Calculated properties

Within r²SCAN+rVV10, Ge dangling bond back-bonded to two Ge and one O near the Al2O3/Ge(001) interface (0.9 Å into the Ge from interface 1, the upper (001) face of Ge against Al2O3, total charge 0, reaction: Ge• + HF → Ge-F + H) (remark: one path at one site in one model; the released atom ends up bonded, not free; not checked against measurements) is found to have a relative energy of the transition state (zero: separated neutral dangling bond and HF gas molecule) of 0.19 eV.